1. intermetallic RhCo3 (space group Cmmm, #65): PBE formation energy 0.06 eV atom⁻¹
2. intermetallic ErNi4In (space group F-43m, #216): PBEsol (remark: doubtful) formation energy -0.39 eV atom⁻¹
3. Nb3WO8 (space group P2/m): PW91 (remark: doubtful: it includes the strain energy of another functional's geometry) formation energy -2.46 eV atom⁻¹
4. Ca6As2Cl3Br3 (space group P-4m2, #115): PET-OMAD-S (machine-learned potential) formation energy -1.96 eV atom⁻¹
5. Hf2Zr2C3N (space group R-3m): PET-OMat-S (machine-learned potential) formation energy -1.22 eV atom⁻¹
6. tin indium tantalum oxide Sn2InTaO6 (space group P4/mmm, #123): PBE formation energy -1.66 eV atom⁻¹
7. Y2Sc3N5 (space group Immm): PBE formation energy -1.84 eV atom⁻¹
8. V2InC (space group P63/mmc): PBEsol formation energy -0.44 eV atom⁻¹
9. paraelectric LiNbO3: PBE (remark: doubtful: it includes the strain energy of another functional's geometry) formation energy -2.56 eV atom⁻¹; vs measured: LiNbO3 (hexagonal, R3c): formation enthalpy = -1365.2 kJ/mol, or -2.8299 eV/atom (298 K)
10. HfGeO4 (space group P21212, #18): PBEsol formation energy -2.64 eV atom⁻¹
11. ruthenium cobalt nickel silicide RuCoNi2Si8 (space group P4mm, #99): LDA (remark: doubtful: it includes the strain energy of another functional's geometry) formation energy -0.49 eV atom⁻¹
12. lithium barium nitride Li4BaN2 (space group I41/amd, #141): PBEsol formation energy -0.47 eV atom⁻¹
13. ordered InP0.375As0.625 (space group Pm, #6), Pm ordering, 50% unlike pairs: MACE-MPA-0 (machine-learned potential) formation energy -0.24 eV atom⁻¹
14. intermetallic Pd2AuIn2 (space group P3m1, #156): PBEsol formation energy -0.41 eV atom⁻¹
15. Na6O2ClI (space group P4/mmm, #123): PBE formation energy -1.38 eV atom⁻¹
16. GeSi3C3Sn (space group Pm, #6): PBE formation energy 0.33 eV atom⁻¹
17. scandium ruthenium iron oxide ScRuFe2O6 (space group R3, #146): r2SCAN (remark: doubtful: it includes the strain energy of another functional's geometry) formation energy -2.00 eV atom⁻¹
18. ScY3O6 (space group R3): LDA (remark: doubtful: it includes the strain energy of another functional's geometry) formation energy -4.01 eV atom⁻¹
19. scandium indium aluminum nitride Sc2In2AlN5 (space group C2/m, #12): PBEsol formation energy -0.96 eV atom⁻¹
20. lithium bismuth zirconium oxide LiBiZr2O6 (space group P4/mmm, #123): MACE-MPA-0+D3(BJ) (machine-learned potential) formation energy -2.57 eV atom⁻¹
21. lead titanium niobium oxide Pb2TiNbO6 (space group P4/mmm, #123): rSCAN (remark: doubtful: it includes the strain energy of another functional's geometry) formation energy -2.38 eV atom⁻¹
22. indium gallium aluminum oxide InGaAl2O6 (space group Cm, #8): MACE-MPA-0 (machine-learned potential) formation energy -2.41 eV atom⁻¹
23. TiNbAl4 (space group Amm2): PBE formation energy -0.34 eV atom⁻¹
24. yttrium scandium indium nitride YScIn2N4 (space group R-3m, #166): MACE-MPA-0 (machine-learned potential) formation energy -0.75 eV atom⁻¹